Computed values

HSEsol run on hexagonal KHgAs (P63/mmc, No. 194) finished: formation energy = -0.4 eV per atom